First-principles data

Na2CeAu2Se4 (C2/m); DFT-r2SCAN; formation enthalpy -1.07 eV atom⁻¹
Cu2CdSnSe3S (Cm); DFT-r2SCAN; pressure coefficient of the band gap dE_g/dP 27.8 meV/GPa; computed V(dE_g/dV) -1.74 eV; computed change in the smallest direct energy gap per unit volumetric strain -1.74 eV; bulk modulus of elasticity 62.8 GPa
CsNiTiOF5 (Imma); r²SCAN+U; formation enthalpy -3.06 eV atom⁻¹
AuAsP2O8 (C2/m); r²SCAN + spin-orbit coupling; magnitude of the valence-band spin splitting 0.00 meV; valence-band spin-splitting strength αv 0.00 eV Å; SOC-induced conduction-band spin splitting 0.00 meV; linear spin-splitting coefficient of the conduction band 0.00 eV Å